First-principles data

Formula  Symmetry  Functional  Net moment [μB/atom]
CsBrF$_6$  P6$_3$mc, no. 186  DFT (PBE)  0.00